Calculated properties

[ωB97M-V//ωB97X-D3(BJ)] gas-phase ligand exchange MoO2(acac)2 + Si2H6 → MoH(O)2(acac) + CH3C(O)CHC(CH3)OSiH2SiH3, acac: acetylacetonate: Eckart κ(T) for the highest transition state at T = 100 °C = 1, Eckart κ(T) for the highest transition state at T = 200 °C = 1, Eckart κ(T) for the highest transition state at T = 300 °C = 1, Eckart κ(T) for the highest transition state at T = 400 °C = 1